At the transition-state theory with Eckart tunneling on r²SCAN-D4//ωB97X-D3(BJ) level, the gas-phase conversion of Pt(CH2CHCH2)2 to Pt(CH2CHCH2)(NH2NH) via protonolysis by N2H4 with release of CH3CHCH2 (remark: the same calculation in ωB97M-V missed its lab check on rates) shows a log₁₀ of the rate coefficient in cm³ molecule⁻¹ s⁻¹ at 100 °C in the high-pressure limit of -19.0, a log₁₀ of the rate coefficient in cm³ molecule⁻¹ s⁻¹ at 200 °C in the high-pressure limit of -18.0, a log₁₀ of the rate coefficient in cm³ molecule⁻¹ s⁻¹ at 300 °C in the high-pressure limit of -17.3 and a log₁₀ of the rate coefficient in cm³ molecule⁻¹ s⁻¹ at 400 °C in the high-pressure limit of -16.8.

According to transition-state theory with Eckart tunneling on CCSD(T)//ωB97X-D3(BJ), the gas-phase addition MoO2Br2 + NH3 → Mo(NH2O)(OH)Br2 (remark: not checked against measurements; part of the path wasn't followed, so the barrier may be higher; needs a change of spin, so may be far slower; may be far slower at low pressure; its basis overbinds saddles with such heavy atoms, so the barrier is probably too low) has a log10 k (k in cm³ molecule⁻¹ s⁻¹, 100 °C, triplet path, high-pressure limit) of -58.7, a log10 k (k in cm³ molecule⁻¹ s⁻¹, 200 °C, triplet path, high-pressure limit) of -49.1, a log10 k (k in cm³ molecule⁻¹ s⁻¹, 300 °C, triplet path, high-pressure limit) of -42.9 and a log10 k (k in cm³ molecule⁻¹ s⁻¹, 400 °C, triplet path, high-pressure limit) of -38.5.

According to transition-state theory with Eckart tunneling on CCSD(T)//ωB97X-D3(BJ), the gas-phase reaction MoO2Br2 + SiH3OH → MoO2(OSiH3)Br + HBr (second reactant: a molecular model of a lone silanol, in its smallest model; surface modeled: silica) (remark: not checked against measurements; its basis overbinds saddles with such heavy atoms, so the barrier is probably too low) has a log₁₀ of the rate coefficient in cm³ molecule⁻¹ s⁻¹ at 100 °C in the high-pressure limit of -19.8, a log₁₀ of the rate coefficient in cm³ molecule⁻¹ s⁻¹ at 200 °C in the high-pressure limit of -18.7, a log₁₀ of the rate coefficient in cm³ molecule⁻¹ s⁻¹ at 300 °C in the high-pressure limit of -18.0 and a log₁₀ of the rate coefficient in cm³ molecule⁻¹ s⁻¹ at 400 °C in the high-pressure limit of -17.5.

According to transition-state theory with Eckart tunneling on r²SCAN-D4//ωB97X-D3(BJ), the gas-phase ligand exchange Nb((CH3)3CN)(N(CH3)2)3 + BH3 → NbH((CH3)3CN)(N(CH3)2)2 + BH2N(CH3)2 (remark: not checked against measurements; in ωB97M-V at 300 °C it's limited by collisions, so only an upper bound; overstated, as the saddle lies below the reactants; a second search found a slower path, over a saddle) has a log₁₀ of the rate coefficient in cm³ molecule⁻¹ s⁻¹ at 100 °C in the high-pressure limit of -9.2, a log₁₀ of the rate coefficient in cm³ molecule⁻¹ s⁻¹ at 200 °C in the high-pressure limit of -9.2, a log₁₀ of the rate coefficient in cm³ molecule⁻¹ s⁻¹ at 300 °C in the high-pressure limit of -9.1 and a log₁₀ of the rate coefficient in cm³ molecule⁻¹ s⁻¹ at 400 °C in the high-pressure limit of -9.1.

At the transition-state theory with Eckart tunneling on r²SCAN-D4//ωB97X-D3(BJ) level, the gas-phase abstraction reaction of H atoms with MoF5 to give MoF4 and HF (remark: not checked against measurements) shows a log₁₀ of the rate coefficient in cm³ molecule⁻¹ s⁻¹ at 100 °C in the high-pressure limit of -13.7, a log₁₀ of the rate coefficient in cm³ molecule⁻¹ s⁻¹ at 200 °C in the high-pressure limit of -13.1, a log₁₀ of the rate coefficient in cm³ molecule⁻¹ s⁻¹ at 300 °C in the high-pressure limit of -12.7 and a log₁₀ of the rate coefficient in cm³ molecule⁻¹ s⁻¹ at 400 °C in the high-pressure limit of -12.5.

At the transition-state theory with Eckart tunneling on r²SCAN-D4//ωB97X-D3(BJ) level, the gas-phase ligand exchange Ru(CH3)Cp(CO)2 + AlH3 → RuHCp(CO)2 + AlH2(CH3) (remark: not checked against measurements) shows a log₁₀ of the rate coefficient in cm³ molecule⁻¹ s⁻¹ at 100 °C in the high-pressure limit of -24.3, a log₁₀ of the rate coefficient in cm³ molecule⁻¹ s⁻¹ at 200 °C in the high-pressure limit of -22.0, a log₁₀ of the rate coefficient in cm³ molecule⁻¹ s⁻¹ at 300 °C in the high-pressure limit of -20.5 and a log₁₀ of the rate coefficient in cm³ molecule⁻¹ s⁻¹ at 400 °C in the high-pressure limit of -19.4.

According to transition-state theory with Eckart tunneling on PBE0-D3(BJ)//ωB97X-D3(BJ), the vapor-phase ligand metathesis of HfF4 with Al(C2H5)3 giving Hf(C2H5)F3 and Al(C2H5)2F (remark: not checked against measurements; one step's saddle wasn't found in DFT; overstated, as the saddle lies below the reactants; the pair may be trapped as a complex) has a log₁₀ of the rate coefficient in cm³ molecule⁻¹ s⁻¹ at 100 °C in the high-pressure limit of -10.0, a log₁₀ of the rate coefficient in cm³ molecule⁻¹ s⁻¹ at 200 °C in the high-pressure limit of -10.3, a log₁₀ of the rate coefficient in cm³ molecule⁻¹ s⁻¹ at 300 °C in the high-pressure limit of -11.0 and a log₁₀ of the rate coefficient in cm³ molecule⁻¹ s⁻¹ at 400 °C in the high-pressure limit of -11.5.

According to transition-state theory with Eckart tunneling on r²SCAN-D4//ωB97X-D3(BJ), the gas-phase abstraction HfF4 + SiH3 → HfF3 + SiH3F (remark: not checked against measurements; strong spin-orbit coupling is left out) has a log₁₀ of the rate coefficient in cm³ molecule⁻¹ s⁻¹ at 100 °C in the high-pressure limit of -17.7, a log₁₀ of the rate coefficient in cm³ molecule⁻¹ s⁻¹ at 200 °C in the high-pressure limit of -16.6, a log₁₀ of the rate coefficient in cm³ molecule⁻¹ s⁻¹ at 300 °C in the high-pressure limit of -15.9 and a log₁₀ of the rate coefficient in cm³ molecule⁻¹ s⁻¹ at 400 °C in the high-pressure limit of -15.3.